Calculated properties

According to r2SCAN meta-GGA, BaPu(BO3)2 (R-3) has a spontaneous magnetization of 0.33 T.